Calculated properties

We ran DD-r²SCAN on Mg incorporated on the Si sublattice complexed with the O vacancy in alpha-quartz SiO₂ (net spin 1 μB at charge +1 and 0 μB at charge 0) (remark: such values missed their lab check) and found that its free-to-bound emission linewidth at 0 K (electron capture in charge state +1) is 0.73 eV and its PL band width W(0 K) for hole capture by the 0 state is 0.67 eV. When the H₂O₂-induced oxidation in water of the Ge–Si linkage in a GeH₂(SiH₃)–SiH₃ cluster representing SiGe (6 further explicit waters, etchant at 1 mol/L, multistep oxidation) is calculated with ωB97M-V/C-PCM//B3LYP-D4 (remark: this method missed its lab check), the relative Gibbs energy of the post-reaction complex (25 °C, separated reactants as zero) is -379.0 kJ/mol.